compound & case & theory & remark & length of the newly formed Si-Cl bond in the product [Å] \\
\hline
dimer-reconstructed Si(100)-(2×1) surface with each dimer atom capped by one Cl & etch step (*Ge)(*Si)SiCl2 + Cl(g) → (*Si)SiCl3 + *Ge• (Cl• breaking the Si-Ge back bond, from the Si side; once the site has reacted with 1 Cl2; Ge in place of one of the site's Si neighbours), 1.18 nm² cell & r2SCAN+rVV10 & includes the strain of a crowded layer & 2.05 \\